DFT results

Calculations on Mg5Hg2Ga (I4/mcm, No. 140) with r2SCAN, for the best-conducting or the mean polarisation yield an energy ħω_pl of the lowest plasma resonance (highest-conductivity or mean polarisation) of 11.35 eV.

Calculations on Bi2GaO6 (P42/mnm, No. 136) with r2SCAN, for the best-conducting or the mean polarisation yield an energy ħω_pl of the lowest plasma resonance (highest-conductivity or mean polarisation) of 1.15 eV.

Calculations on ScCd2 (P6222, No. 180) with r2SCAN, for the best-conducting or the mean polarisation (remark: above a zero of ε1 at 2.46 eV that is too damped to count) yield an energy ħω_pl of the lowest plasma resonance (highest-conductivity or mean polarisation) of 9.02 eV.

Calculations on ScSiS (P3m1, No. 156) (wavelength: 633, thickness: 10) with PBEsol, for the best-conducting or the mean polarisation (remark: above a zero of ε1 at 1.69 eV that is too damped to count) yield an energy ħω_pl of the lowest plasma resonance (highest-conductivity or mean polarisation) of 18.33 eV.

With r2SCAN+rVV10, for the best-conducting or the mean polarisation, we obtain for KAgAu (Pmma, No. 51) an energy ħω_pl of the lowest plasma resonance (highest-conductivity or mean polarisation) of 5.36 eV.

With r2SCAN, for the best-conducting or the mean polarisation, we obtain for Cu2MgS3 (Cc) an energy ħω_pl of the lowest plasma resonance (highest-conductivity or mean polarisation) of 2.32 eV.

Calculations on Ca5Ni2In (I4/mcm) with r2SCAN, for the best-conducting or the mean polarisation (remark: above a zero of ε1 at 5.03 eV that is too damped to count) yield an energy ħω_pl of the lowest plasma resonance (highest-conductivity or mean polarisation) of 10.46 eV.

Calculations on RbNi2F6 (Fd-3m, No. 227) with r2SCAN, for the best-conducting or the mean polarisation yield an energy ħω_pl of the lowest plasma resonance (highest-conductivity or mean polarisation) of 1.49 eV.

With r2SCAN, for the best-conducting or the mean polarisation, we obtain for Be12GeB6 (P1, No. 1) an energy ħω_pl of the lowest plasma resonance (highest-conductivity or mean polarisation) of 2.20 eV.

Calculations on Ag5Au5Ga2Al33N35 (P3m1, No. 156) (wavelength: 555, thickness: 200) with r2SCAN, for the best-conducting or the mean polarisation (remark: above a zero of ε1 at 1.86 eV that is too damped to count) yield an energy ħω_pl of the lowest plasma resonance (highest-conductivity or mean polarisation) of 20.36 eV.

Calculations on B2 LuCu with r2SCAN+rVV10, for the best-conducting or the mean polarisation (remark: above a zero of ε1 at 2.59 eV that is too damped to count) yield an energy ħω_pl of the lowest plasma resonance (highest-conductivity or mean polarisation) of 11.67 eV.

With r2SCAN, for the best-conducting or the mean polarisation, we obtain for YSiS (P4/nmm, No. 129) (remark: above a zero of ε1 at 1.63 eV that is too damped to count) an energy ħω_pl of the lowest plasma resonance (highest-conductivity or mean polarisation) of 17.68 eV.

With r2SCAN, for the best-conducting or the mean polarisation, we obtain for LaZrN2 (Fd-3m) an energy ħω_pl of the lowest plasma resonance (highest-conductivity or mean polarisation) of 2.08 eV.

Calculations on Cu2SCl (P-3m1, No. 164) with r2SCAN, for the best-conducting or the mean polarisation yield an energy ħω_pl of the lowest plasma resonance (highest-conductivity or mean polarisation) of 1.73 eV.

Calculations on Sr2LaY2Se4I2 (R-3m) with r2SCAN+rVV10, for the best-conducting or the mean polarisation yield an energy ħω_pl of the lowest plasma resonance (highest-conductivity or mean polarisation) of 1.81 eV.

With r2SCAN, for the best-conducting or the mean polarisation, we obtain for Li2ZnGa (P-43m, No. 215) an energy ħω_pl of the lowest plasma resonance (highest-conductivity or mean polarisation) of 1.99 eV.

Calculations on pentacopper silicide (P-62m, No. 189) with r2SCAN, for the best-conducting or the mean polarisation (remark: above a zero of ε1 at 4.83 eV that is too damped to count) yield an energy ħω_pl of the lowest plasma resonance (highest-conductivity or mean polarisation) of 17.16 eV.

With r2SCAN, for the best-conducting or the mean polarisation, we obtain for Na4Li8Sn3Sb (R3m, No. 160) (remark: above a zero of ε1 at 0.96 eV that is too damped to count) an energy ħω_pl of the lowest plasma resonance (highest-conductivity or mean polarisation) of 11.31 eV.

Calculations on Hf4V3C3Cl7F (P3m1, No. 156) with r2SCAN, for the best-conducting or the mean polarisation (remark: above a zero of ε1 at 1.36 eV that is too damped to count) yield an energy ħω_pl of the lowest plasma resonance (highest-conductivity or mean polarisation) of 21.30 eV.

With r2SCAN+rVV10, for the best-conducting or the mean polarisation, we obtain for Zn4Sb3Te (I-42m) an energy ħω_pl of the lowest plasma resonance (highest-conductivity or mean polarisation) of 2.36 eV.

With r2SCAN, for the best-conducting or the mean polarisation, we obtain for Ba2NbO4 (I4/mmm, No. 139) an energy ħω_pl of the lowest plasma resonance (highest-conductivity or mean polarisation) of 1.75 eV.

With r2SCAN, for the best-conducting or the mean polarisation, we obtain for Sc4Si7 (P-6m2, No. 187) (remark: above a zero of ε1 at 3.27 eV that is too damped to count) an energy ħω_pl of the lowest plasma resonance (highest-conductivity or mean polarisation) of 16.97 eV.

With r2SCAN, for the best-conducting or the mean polarisation, we obtain for Ti8O5N3F8 (P4/mmm, No. 123) (remark: above a zero of ε1 at 0.80 eV that is too damped to count) an energy ħω_pl of the lowest plasma resonance (highest-conductivity or mean polarisation) of 2.03 eV.

With r2SCAN, for the best-conducting or the mean polarisation, we obtain for In6Ga (Pbcm, No. 57) an energy ħω_pl of the lowest plasma resonance (highest-conductivity or mean polarisation) of 11.34 eV.